{"formula": "amorphous InGaZnO₄", "case": "O atom (neighbours Zn at 1.97 Å (which has 3 O), Ga at 1.98 Å (5 O), Ga at 2.02 Å (5 O), In at 2.07 Å (5 O); 2.6 Å from the defect) at an O vacancy (charge +1; the missing O was bonded to 3 In and 1 Zn; nearest metals Zn at 1.8 Å, In at 2.2 Å, In at 2.4 Å, In at 2.5 Å and Zn at 3.0 Å)", "xc": "r²SCAN", "remark": "not checked against measurements; a learned potential made the glass; this form is never the stable one in HSE06", "isotropic ¹⁷O hyperfine coupling [MHz]": -48.2, "principal ¹⁷O hyperfine value (smallest in size) [MHz]": -40.3, "principal ¹⁷O hyperfine value (middle in size) [MHz]": -40.4, "principal ¹⁷O hyperfine value (largest in size) [MHz]": -63.9}